Calculated properties

Al$_{4}$P$_{3}$As (Pm), biaxial ε$_{∥}$ = +1.5%, (100) plane; PET-OMAD-S+D3(BJ) (machine-learned potential); strain energy: 4.350 meV/atom; mean in-plane normal stress in the tension-positive convention: 2.248 GPa
SnSi$_{3}$ (Fmm2), biaxial ε$_{∥}$ = -0.75%, (010) plane; SevenNet-l3i5 (machine-learned potential); strain energy: 0.978 meV/atom; mean in-plane normal stress in the tension-positive convention: -0.844 GPa
YGaN$_{2}$ (P3m1), (0001) in-plane biaxial strain of +2.4%, no out-of-plane cell relaxation; LDA (VWN) (remark: doubtful: it includes the strain energy of another functional's geometry); strain energy: 29.45 meV/atom
ZnSnBr$_{6}$, 2D slab, biaxially strained in plane by +4%; PET-OMAD-S (machine-learned potential); strain energy: 12.99 meV/atom; mean in-plane 2D stress (positive = tensile): 1.039 N/m
Nb$_{6}$InPb (Pm$\bar{3}$), biaxial ε$_{∥}$ = -3%, (001) plane; PET-OMAD-S (machine-learned potential); strain energy: 26.05 meV/atom; mean in-plane normal stress in the tension-positive convention: -8.071 GPa
TaNb4N5 (Amm2), +0.8% biaxial strain in the (010) plane; MACE-MPA-0 (machine-learned potential); strain energy: 3.245 meV/atom; mean in-plane normal stress in the tension-positive convention: 5.887 GPa
MgHg$_{3}$ZnTe$_{5}$ (Imm2), biaxial ε$_{∥}$ = +0.75%, (100) plane; DFT-PBEsol; strain energy: 0.761 meV/atom; mean in-plane normal stress in the tension-positive convention: 0.499 GPa
Si5C4Ge (Cm), +2.25% shear strain between [100] and [010]; GFN1-xTB (tight binding); strain energy: 1.541 meV/atom; shear stress σ$_{s}$: 1.645 GPa
CaMoS$_{2}$Cl (I$\bar{4}$m2), under uniaxial strain of +3% in the [100] direction, other dimensions fixed; DFT (LDA) (remark: doubtful); strain energy: 5.897 meV/atom
Si$_{4}$GeSn$_{3}$ (P2), (001) in-plane biaxial strain of -3%, no out-of-plane cell relaxation; MACE-MPA-0 (machine-learned potential); strain energy: 21.92 meV/atom; mean in-plane normal stress in the tension-positive convention: -4.905 GPa
WMoCo$_{6}$ (P$\bar{6}$m2), (11$\bar{2}$0) in-plane biaxial strain of +1.6%, no out-of-plane cell relaxation; PET-OMat-S (machine-learned potential); strain energy: 9.784 meV/atom; mean in-plane normal stress in the tension-positive convention: 8.245 GPa
ScIn$_{3}$N$_{4}$ (Cm), biaxial ε$_{∥}$ = +2.4%, (001) plane; PET-OMat-S+D3(BJ) (machine-learned potential); strain energy: 10.77 meV/atom; mean in-plane normal stress in the tension-positive convention: 4.499 GPa
Pb$_{5}$SSe$_{2}$Te$_{2}$ (R3m), biaxial ε$_{∥}$ = +1.2%, (0001) plane; GFN1-xTB (tight binding); strain energy: 1.756 meV/atom; mean in-plane normal stress in the tension-positive convention: 0.865 GPa
Pb6PAs3 (R-3m), +1% biaxial strain in the (0001) plane; DFT-PBE; strain energy: 0.756 meV/atom; mean in-plane normal stress in the tension-positive convention: 0.388 GPa
wurtzite BeSe (P6$_{3}$mc), (0001) in-plane biaxial strain of +3%, no out-of-plane cell relaxation; MACE-MPA-0 (machine-learned potential); strain energy: 19.60 meV/atom; mean in-plane normal stress in the tension-positive convention: 5.522 GPa
Tl2SnCl6 (Fm-3m), +1.6% biaxial strain in the (110) plane; DFT-r2SCAN; strain energy: 1.502 meV/atom; mean in-plane normal stress in the tension-positive convention: 0.517 GPa
3C-SiC, (111) in-plane biaxial strain of +3%, no out-of-plane cell relaxation; PET-OMAD-S (machine-learned potential); strain energy: 31.21 meV/atom; mean in-plane normal stress in the tension-positive convention: 15.11 GPa
PbO, 2D slab, uniaxially strained in-plane by +3%, normal to a shortest lattice vector; DFT-PBEsol; strain energy: -0.206 meV/atom; 2D uniaxial stress σ (positive in tension): -0.052 N/m
Se (P3$_{1}$21), biaxial ε$_{∥}$ = -2%, (0001) plane; DFT (LDA); strain energy: 3.297 meV/atom; mean in-plane normal stress in the tension-positive convention: -1.059 GPa
Ga2AlPAs2 (I-4m2), +1.5% uniaxial strain along [100], other dimensions held; GFN1-xTB (tight binding); strain energy: 1.702 meV/atom; σ (uniaxial, tension positive): 1.545 GPa
GeSSe (P3m1), uniaxial strain ∥ [1$\bar{1}$00]: -0.5%; PBE+D3(BJ); strain energy: 0.180 meV/atom; σ (uniaxial, tension positive): -0.445 GPa
SrPbCrNbO$_{6}$ (F$\bar{4}$3m), biaxial ε$_{∥}$ = -0.75%, (001) plane; PET-OMat-S (machine-learned potential); strain energy: 1.512 meV/atom; mean in-plane normal stress in the tension-positive convention: -2.513 GPa
In$_{4}$GaP$_{5}$ (Imm2), uniaxial strain ∥ [001]: -1.5%; PET-OMat-S (machine-learned potential); strain energy: 1.060 meV/atom; σ (uniaxial, tension positive): -0.875 GPa
Ba2TiSnO6 (P4/mmm), +1.2% uniaxial strain along [001]; rigid-ion Morse (force field); strain energy: 1.021 meV/atom; σ (uniaxial, tension positive): 2.008 GPa
Sn$_{3}$GeO$_{8}$ (Immm), biaxial ε$_{∥}$ = +1%, (100) plane; rigid-ion Morse (force field); strain energy: 2.972 meV/atom; mean in-plane normal stress in the tension-positive convention: 4.149 GPa
Ag2PbO2 (C2/c), -3% uniaxial strain along [100]; WC; strain energy: 1.653 meV/atom; σ (uniaxial, tension positive): -0.985 GPa
Pt$_{3}$Pd (Cmmm), uniaxial strain ∥ [100]: -1%; CHGNet 0.3.0 (machine-learned potential); strain energy: 0.409 meV/atom; σ (uniaxial, tension positive): -0.700 GPa
TaNbP$_{2}$ (Imm2), applied [010]–[100] shear of +3%; PET-OMat-S (machine-learned potential); strain energy: 8.282 meV/atom; shear stress σ$_{s}$: 5.428 GPa
Sn$_{3}$Si (P$\bar{4}$m2), under uniaxial strain of +1.6% in the [110] direction, other dimensions fixed; PBEsol+D3(BJ); strain energy: 1.846 meV/atom; σ (uniaxial, tension positive): 1.236 GPa
BaSrGa$_{4}$Te$_{8}$ (C2), uniaxial strain ∥ [001]: -0.75%; PET-OMat-S (machine-learned potential); strain energy: 0.179 meV/atom; σ (uniaxial, tension positive): -0.223 GPa
HfTiRu$_{2}$O$_{8}$ (P2/m), uniaxial strain ∥ [100]: +2.4%; PET-OMAD-S (machine-learned potential); strain energy: 1.937 meV/atom; σ (uniaxial, tension positive): 2.429 GPa
BaPdF$_{4}$ (I4/mcm), biaxial ε$_{∥}$ = -1.5%, (110) plane; PET-OMat-S (machine-learned potential); strain energy: 2.076 meV/atom; mean in-plane normal stress in the tension-positive convention: -1.262 GPa